DFT results

Crystal; Symmetry; System; Theory; Remark; Result
4H-carborundum; -; point defect Ru_i, μ_tot(q = +1) = 1 μB, μ_tot(q = 0) = 0 μB, q = 0 in a metastable atomic configuration; DD-r2SCAN; "one charge is never the lowest (negative U); a lower electronic state was found; such values missed their lab check"; "energy released on relaxing charge state +1 from the equilibrium geometry of charge state 0 to its own 0.85 eV; Huang-Rhys parameter for charge state +1, from the relaxed geometry of charge state 0 32; effective phonon energy ħΩ in charge state +1, along the +1/0 configuration coordinate 24 meV; energy released on relaxing charge state 0 from the equilibrium geometry of charge state +1 to its own 0.59 eV; Huang-Rhys parameter for charge state 0, from the relaxed geometry of charge state +1 21; effective phonon energy ħΩ in charge state 0, along the +1/0 configuration coordinate 25 meV"
zinc-blende gallium monoarsenide; #216; S_As–H_i center, μ_tot(q = +2) = 0 μB, μ_tot(q = +1) = 1 μB, q = +1 in a metastable atomic configuration; r2SCAN meta-GGA; "one charge is never the lowest (negative U); the pair isn't bound at some charges; such values missed their lab check"; "energy released on relaxing charge state +2 from the equilibrium geometry of charge state +1 to its own 0.35 eV; Huang-Rhys parameter for charge state +2, from the relaxed geometry of charge state +1 18; effective phonon energy ħΩ in charge state +2, along the +2/+1 configuration coordinate 19 meV; effective phonon energy ħΩ in charge state +1, along the +2/+1 configuration coordinate 17 meV; 0 K emission peak width (FWHM) for capture of a VBM hole by the +1 charge state 0.19 eV"